Simulation summary

amorphous SiO2 (densified), one Ne atom, at the bottleneck of one simulation cell, within a ring of 8 Si and 8 O, centered 1.85 Å from the nearest atom of the unperturbed glass, shortest contact Ne···O 2.28 Å / PBE0-D3(BJ) on r²SCAN+rVV10 geometries (remark: not checked against measurements; the glass is a bond-switching model) / permeation barrier (highest point on the lowest-barrier path through the glass, relative to the free gas): 0.98 eV / diffusion activation energy ED (maximum along the most favourable pathway through the glass, measured from the most stable site): 1.06 eV
hydrogenated amorphous silicon carbide (SiC:H) with 42% H (modelled as Si40C44H60), one CH4 molecule, at one cell's bottleneck, in a ring of 10 Si and 10 C atoms, centred 1.29 Å from the nearest atom of the undisturbed glass, closest contact H to H 1.69 Å / rev-vdW-DF2 on r²SCAN+rVV10 geometries (remark: not checked against measurements; the glass is a bond-switching model) / permeation barrier (highest point on the lowest-barrier path through the glass, relative to the free gas): 2.71 eV / diffusion activation energy ED (maximum along the most favourable pathway through the glass, measured from the most stable site): 2.53 eV
Si2N2O in the amorphous state, one N2 molecule, bottleneck in one glass model, ring made of 8 Si, 6 N and 2 O atoms, centred 1.54 Å from the nearest unperturbed host atom, closest guest–host contact N–O at 2.27 Å / r²SCAN on r²SCAN+rVV10 geometries (remark: not checked against measurements; a learned potential made the glass; for the intact gas, which may also react with the glass) / permeation barrier (highest point on the lowest-barrier path through the glass, relative to the free gas): 4.74 eV / diffusion activation energy ED (maximum along the most favourable pathway through the glass, measured from the most stable site): 3.82 eV
fluorosilicate glass (SiOF) with 7 atomic percent fluorine (model composition Si36F8O68), one NO molecule, at the critical doorway of a single cell, a ring made of 11 Si and 11 O, centred 2.02 Å from the nearest atom in the unperturbed glass structure, closest approach (O–F) of 2.61 Å / r²SCAN+rVV10 (remark: not checked against measurements; the glass is a bond-switching model; the search can miss sites where the gas takes an electron or reacts) / permeation barrier (highest point on the lowest-barrier path through the glass, relative to the free gas): 0.30 eV / diffusion activation energy ED (maximum along the most favourable pathway through the glass, measured from the most stable site): 0.63 eV / ZPE correction to the activation energy of permeation: 0.04 eV
hydrogenated amorphous silicon nitride (a-SiN:H, 20 at.% H, Si44N62H26 supercell), one H2 molecule, at the bottleneck of one simulation cell, in a ring of 10 Si and 10 N, centered 1.52 Å from the nearest atom of the unperturbed glass, shortest contact H–H 1.73 Å / rev-vdW-DF2 on r²SCAN+rVV10 geometries (remark: not checked against measurements; the glass is a bond-switching model) / permeation barrier (highest point on the lowest-barrier path through the glass, relative to the free gas): 0.67 eV / diffusion activation energy ED (maximum along the most favourable pathway through the glass, measured from the most stable site): 0.72 eV
amorphous hydrogenated carbon (a-C:H) containing 36 at.% hydrogen (C96H54 model), one HCl molecule, at the bottleneck of one simulation cell, centered 1.69 Å from the nearest atom of the unperturbed glass, shortest guest–host contact H···H 2.07 Å / r²SCAN on r²SCAN+rVV10 geometries (remark: not checked against measurements; the glass is a bond-switching model; for the intact gas, which may also react with the glass) / permeation barrier (highest point on the lowest-barrier path through the glass, relative to the free gas): 2.16 eV / diffusion activation energy ED (maximum along the most favourable pathway through the glass, measured from the most stable site): 2.47 eV
phosphosilicate glass with one P to eight Si (modelled as Si32P4O74), one HCl molecule, at one cell's bottleneck, in a ring of 9 Si, 1 P and 10 O atoms, centred 2.14 Å from the nearest atom of the undisturbed glass, closest contact H to O 2.06 Å / PBE0-D3(BJ) on r²SCAN+rVV10 geometries (remark: not checked against measurements; the glass is a bond-switching model; for the intact gas, which may also react with the glass; a lower path may be missing) / permeation barrier (highest point on the lowest-barrier path through the glass, relative to the free gas): 1.13 eV / diffusion activation energy ED (maximum along the most favourable pathway through the glass, measured from the most stable site): 1.59 eV
low-k organosilicate glass (SiCOH) with a 2:3 CH3:Si ratio (Si27C18O45H54 supercell), one NO molecule, at the bottleneck of one simulation cell, centered 1.74 Å from the nearest atom of the unperturbed glass, shortest guest–host contact O···H 2.51 Å / rev-vdW-DF2 on r²SCAN+rVV10 geometries (remark: not checked against measurements; the glass is a bond-switching model; the search can miss sites where the gas takes an electron or reacts; what the saddle joins is unconfirmed; the top is approximate, as no saddle converged) / permeation barrier (highest point on the lowest-barrier path through the glass, relative to the free gas): -0.02 eV